First-principles data

With r²SCAN, we obtain for Mo vacancy pair in Mo (space group Im3̄m) (remark: not checked against measurements) a binding energy (positive if they attract) (2 × Mo vacancy) of 0.16 eV. Calculations on W on In's site next to a vacancy of Zn in InGaZnO4 (space group P2/m) (with its cations ordered, in its lowest form at each charge) with HSE06 (remark: the supercell may bias an open shell's anisotropy; not checked against measurements) yield a change in formation energy at a hydrostatic volume change of -1.5% (charge 0) of -70 meV, a change in formation energy at a hydrostatic volume change of +1.5% (charge 0) of 30 meV, a change in formation energy at -2% biaxial strain in the (001) plane (charge 0) of -30 meV, a change in formation energy at +2% biaxial strain in the (001) plane (charge 0) of -38 meV, a change in formation energy at -1% strain under uniaxial stress along [100] (charge 0) of 39 meV and a change in formation energy at +1% strain under uniaxial stress along [100] (charge 0) of -54 meV. With r²SCAN ΔSCF, we obtain for an O atom (neighbours Ga at 1.82 Å (which has 5 O), Ga at 1.83 Å (5 O), Zn at 1.97 Å (4 O); 2.44 Å from the defect) at an O vacancy holding two H (charge 0; as two H on metals; the missing O was bonded to 2 Ga and 2 Zn; nearest metals Zn at 1.8 Å, Ga at 2.0 Å, Ga at 2.1 Å, Zn at 2.3 Å and Ga at 3.3 Å) in amorphous Ga-Zn oxide (Ga:Zn = 5:1) (remark: not checked against measurements; a learned potential made the glass) a core-level O 1s binding-energy shift (relative to its element's mean in the defect-free film) of -0.45 eV. With r²SCAN+SOC, we obtain for HfNi2Si2 (space group I4/mmm) (r2SCAN structure) a product ρλ of resistivity and mean free path (constant mean free path, along a) of 11.9 ×10⁻¹⁶ Ω m², a product ρλ of resistivity and mean free path (constant mean free path, along c) of 7.23 ×10⁻¹⁶ Ω m² and a product ρλ of resistivity and mean free path (constant mean free path, from the conductivity's mean over directions) of 9.79 ×10⁻¹⁶ Ω m². With HSE06 + Boltzmann transport with a constant mean free path, we obtain for Heusler AlCu₂Hf (space group Fm3̄m) (r2SCAN structure) (remark: the same calculation in r2SCAN missed its lab check) an ordinary weak-field Hall coefficient at 295 K (negative if electron-like) of -2.06 ×10⁻¹⁰ m³/C. With transition-state theory on HSE06-D3(BJ)//r²SCAN+rVV10, we obtain for the reaction N-H* + Ru(EtCp)2 → N-Ru(EtCp)* + EtCpH (Ru(EtCp)2 = bis(ethylcyclopentadienyl)ruthenium) at a full inhibitor layer of 1,2,4-triazole (bound by triazole + NH2* → C2H2N3* + NH3; 3.4 per nm²), less one molecule per cell, on amorphous Si₃N₄ with 4.3 NH₂ and 4.3 NH per 100 Å² of surface (1.16 nm² cell, gas at 10 Pa) (remark: not checked against measurements; its edge-sharing tetrahedra may be unusually reactive; one patch of a glass that a learned potential made; the slab has a lower form; with estimated vibrations) a Arrhenius activation energy of the reaction from the adsorbed state (250 °C) of 3.22 eV, a log10 of the rate constant of the reaction from the adsorbed state in s⁻¹ (250 °C) of -18.1, a log10 of the reverse rate constant in s⁻¹ (250 °C) of 5.2 and a log10 of the reaction probability per collision (250 °C) of -26.5. With HSE06, we obtain for the Rh_Al defect in sapphire (Al₂O₃) (in its lowest form at each charge) (remark: the supercell may bias an open shell's anisotropy; not checked against measurements) a transition level above the valence band top at a hydrostatic volume change of -1.5% (+1/0) of 1.606 eV, a transition level above the valence band top at a hydrostatic volume change of +1.5% (+1/0) of 1.601 eV, a transition level above the valence band top at -2% biaxial strain in the (001) plane (+1/0) of 1.548 eV, a transition level above the valence band top at +2% biaxial strain in the (001) plane (+1/0) of 1.437 eV, a transition level above the valence band top at -1% strain under uniaxial stress along [100] in the most favourable orientation (+1/0) of 1.598 eV and a transition level above the valence band top at +1% strain under uniaxial stress along [100] in the most favourable orientation (+1/0) of 1.582 eV. Calculations on an In atom (bonded to 5 O at 2.07 to 2.30 Å) in amorphous indium zinc oxide with an atomic In:Zn ratio of 1:1 (defect-free, quenched sample 4) with LAK on r²SCAN geometries (remark: such values missed their lab check, which had only other elements; a learned potential made the glass; the sign means little, as η is near 1) yield a quadrupole coupling C_Q of ¹¹⁵In of -200 MHz. Calculations on the complexation of aqueous [MoO₂F₂(H₂O)₂] by HF to form [MoOF₃(OH)(H₂O)] with loss of H₂O with r²SCAN-D4/SMD//B3LYP-D4 with no outer waters (remark: not checked against measurements, and ωB97M-V/SMD's mean absolute error on binding constants is 8.1 log units) yield a log10 of the equilibrium constant at 25 °C of -0.9. With transition-state theory on r²SCAN+rVV10, we obtain for 2,2,6,6-tetramethyl-3,5-heptanedione (enol) adsorbed on bare W(110) (1.48 nm² cell, gas at 10 Pa) a log10 of the equilibrium fractional coverage by the intact molecule, ignoring reactions (250 °C) of 0.0. Calculations on an O vacancy near the interface of amorphous SiO2 on amorphous InGaZnO4 (6.4 Å into the amorphous InGaZnO4 from interface 1, at a site bonded to 1 Ga + 1 In + 1 Zn) with HSE06 (remark: one site in one model; one charge is only metastable; the glass itself may hold the carrier; a nearby site is lower; a lower state of another sort isn't counted; a lower structure may be missing; this method missed its lab check) yield a transition level above valence band of amorphous SiO2 (+2/0) of 3.00 eV and a transition level below conduction band of amorphous SiO2 (+2/0) of 4.48 eV. Calculations on the etch step *AgF + *F → AgF2(g) (the Ag is an adatom, and takes F from the terrace) on Ag(111) with 3.5×10¹⁴ F/cm² on its terrace (1.15 nm² cell) with RPBE//r²SCAN+rVV10 (remark: not checked against measurements) yield a reaction energy (to the adsorbed products, before desorption) of -0.21 eV and a reaction energy (to the adsorbed product in its lowest form found) of -0.27 eV.